methylated amorphous SiO2 (a model of SiOCH), with 2.8 Si-CH3 and 1.4 OH per nm², SiH3(NSi2H6) adsorbed, 1.45 nm² cell by rev-vdW-DF2//r2SCAN+rVV10 (remark: not checked against measurements; one patch of a glass that a learned potential made; the slab may have a lower form) -> adsorption energy of the intact molecule, negative when bound -0.54 eV